DFT results

We ran PBEsol on intermetallic Ru2CuAg in Pmmm and found that its density of states within about 0.2 eV of the Fermi level is 1.267 states/eV per atom, its mean Fermi velocity is 3.266 10⁵ m/s, its shear modulus (Hill average) is 62.10 GPa, its Young's modulus (Hill average) is 169.2 GPa, its Poisson's ratio (Hill average) is 0.362 and its longitudinal speed of sound in a polycrystal is 5.071 km/s.
When L12 Ni3Ge in Pm-3m (+1.6% uniaxial strain along [111], other dimensions held) is calculated with PET-OMat-S (machine-learned potential) (remark: without LO-TO splitting), the top optical phonon is 282 cm⁻¹.
We ran HSE06 on ordered Mg0.4Cd0.6Se in R-3m (strained +5.4% in shear between [1-100] and [11-20]) and found that its computed smallest direct gap is 1.394 eV, its energy relative to the unstrained cell is 7.474 meV/atom and its shear stress is 2.012 GPa.
We ran PBEsol on ordered Cd0.75Zn0.25Se0.75Te0.25 in Cm (under 3 GPa pressure) and found that its lowest optical phonon at the zone centre (negative if imaginary) is 19.62 cm⁻¹.
When RbFeF6 in R-3m is calculated with PBEsol (remark: doubtful), the mean electron mass is 5.70 electron masses.
When the tantalum indium oxide TaInO2 in R-3m is calculated with MS-B86bl, the density of states within about 0.2 eV of the Fermi level is 0.432 states/eV per atom and the mean Fermi velocity is 6.010 10⁵ m/s.
When intermetallic Rh3CuAl4 in P4/mmm is calculated with PBEsol, the volume is 13.1 Å³ per atom.
When SrYPtGa in Amm2 is calculated with HSE06, the energy of formation is -0.80 eV per atom.
We ran HSE06 on Nb2CSb in P63/mmc (on the lattice of Hf2CSb) (remark: without LO-TO splitting) and found that its top optical phonon is 568 cm⁻¹.
When the molybdenum ruthenium silicide MoRu3Si2 in P4/mmm is calculated with HSE06, the density of states within about 0.2 eV of the Fermi level is 0.271 states/eV per atom.
We ran r2SCAN on the gold tin antimonide Au2SnSb in R-3m (biaxially strained by -1.5% in the (11-20) plane) and found that its computed band gap is 0.00 eV.
We ran BLYP on AlB2-type calcium disilicide in P6/mmm (under 10 GPa pressure) and found that its density of states within about 0.2 eV of the Fermi level is 0.512 states/eV per atom and its mean Fermi velocity is 5.995 10⁵ m/s.
When the cesium magnesium hydride Cs2MgH4 in I4/mmm is calculated with AM05, the computed band gap is 2.91 eV.
When CdHgZn2Te4 in I-4 is calculated with r2SCAN, the mean electron mass is 0.07 electron masses.
When GaGeO3 in P-31m (-3.6% [11-20] uniaxial strain) is calculated with AM05, the computed smallest direct gap is 2.615 eV.
When the beryllium zinc sulfide BeZnS2 in P-4m2 is calculated with PBEsol+D3(BJ), the mean electron mass is 0.40 electron masses.
When Rb2AsF5 in I4mm is calculated with PBEsol (remark: doubtful), the hole mass (harmonic mean over directions) is 6.370 m_e.
When intermetallic Au3Cu in I4/mmm is calculated with optB88-vdW, the density of states within about 0.2 eV of the Fermi level is 0.288 states/eV per atom and the mean Fermi velocity is 11.25 10⁵ m/s.
We ran HSE06 on double perovskite NaLa2TaO6 (biaxially strained by -0.8% in the (010) plane) and found that its computed smallest direct gap is 5.880 eV, its energy relative to the unstrained cell is 0.922 meV/atom and its mean in-plane stress, positive in tension is -1.348 GPa.
We ran LDA on GaAl5P3As3 in Pmm2 (remark: doubtful: it includes the strain energy of another functional's geometry) and found that its energy of formation is -0.52 eV per atom.
When CaSnSeO6 in P312 is calculated with r2SCAN+rVV10, the mean electron mass is 0.47 electron masses.
We ran optB86b-vdW on YSc2Rh3Ni6 in C2/m (remark: doubtful: it includes the strain energy of another functional's geometry) and found that its energy of formation is -0.43 eV per atom.
When AlGaSb2 in R3m (1 + 1 superlattice) is calculated with HSE06, the computed band gap is 0.98 eV.
We ran r2SCAN+D3(BJ)-ATM on the gold silver chloride AuAgCl6 in R-3 (biaxially strained by -1% in the (0001) plane) and found that its volume is 23.3 Å³ per atom.
When ordered Mg0.2Zn0.8Se0.2Te0.8 in Imm2 (-1.2% [001] uniaxial strain) is calculated with HSE06, the computed band gap is 2.29 eV.
When intermetallic Rh2ZnAl in Fm-3m (+2% [001] uniaxial strain) is calculated with SOGGA11, the density of states within about 0.2 eV of the Fermi level is 0.298 states/eV per atom, the mean Fermi velocity is 7.343 10⁵ m/s, the energy relative to the unstrained cell is 2.920 meV/atom and the uniaxial stress, positive in tension is 3.621 GPa.
We ran PBEsol on ZrIrAgIn in F-43m (on the lattice of ZrIrCuIn) and found that its density of states within about 0.2 eV of the Fermi level is 0.687 states/eV per atom and its mean Fermi velocity is 3.791 10⁵ m/s.
When intermetallic Ti4CuZn in P4/mmm is calculated with MACE-MPA-0 (machine-learned potential), the energy of formation is -0.14 eV per atom.
We ran SG4 on the calcium cadmium zinc telluride CaCd2ZnTe4 in R3m and found that its computed smallest direct gap is 0.826 eV.
When HfTi3N4 in Pmm2 is calculated with r2SCAN, the density is 7.807 g/cm³, the mean distance to the nearest neighbour is 2.140 Å, the lattice constant a is 2.992 Å, the lattice constant b is 5.198 Å, the lattice constant c is 5.172 Å and the mean distance from the Ti site to its 6 nearest neighbours is 2.149 Å.
When MgCd5Te6 in C222 is calculated with HSE06, the lattice constant a is 6.547 Å, the lattice constant b is 19.64 Å, the lattice constant c is 6.546 Å, the density is 5.335 g/cm³, the mean distance to the nearest neighbour is 2.824 Å and the shortest distance from Cd to its first shell of neighbours is 2.840 Å.
When the barium samarium zirconium oxide Ba2SmZrO6 in C2/m is calculated with PBEsol, the shear modulus (Hill average) is 49.14 GPa, the Young's modulus (Hill average) is 131.1 GPa, the largest spin moment on one atom is 4.468 μB, the Poisson's ratio (Hill average) is 0.334, the longitudinal speed of sound in a polycrystal is 5.450 km/s and the transverse speed of sound in a polycrystal is 2.724 km/s.